a collision-limit estimate on PBE0-D3(BJ) run on gas-phase reaction Ga(NH2)(NMe2)2 → Ga(NMe2)2 + NH2 (remark: not checked against measurements) finished: upper-limit estimate of log10(k_∞ / s⁻¹) at T = 200 °C = -20.8, upper-limit estimate of log10(k_∞ / s⁻¹) at T = 300 °C = -14.0, upper-limit estimate of log10(k_∞ / s⁻¹) at T = 400 °C = -9.2
a collision-limit estimate on r2SCAN-D4//PBE0-D3(BJ) run on gas-phase reaction CrO → Cr + O (remark: not checked against measurements) finished: upper-limit estimate of log10(k_∞ / s⁻¹) at T = 200 °C = -35.0, upper-limit estimate of log10(k_∞ / s⁻¹) at T = 300 °C = -26.2, upper-limit estimate of log10(k_∞ / s⁻¹) at T = 400 °C = -20.1